- Ni₃O₄ (space group Cmmm, no. 65): optB86b-vdW+U (remark: not the ground state; doubtful) theoretical Eg 0.00 eV